First-principles data

Ba2SrSi3O9 in R-3m by HSE06 → formation enthalpy -2.9 eV/atom
ordered In0.625Ga0.375P0.5As0.5 in Cm by evGW@r2SCAN → computed largest spacing between adjacent energy levels near the Fermi level 1.098 eV, computed occupied-unoccupied gap 1.098 eV